Computed values

## monoclinic PdGeS4 (P2/m, monoclinic)
r2SCAN+rVV10 results
average of the 3 shortest interatomic distances from the S site: 2.390 angstrom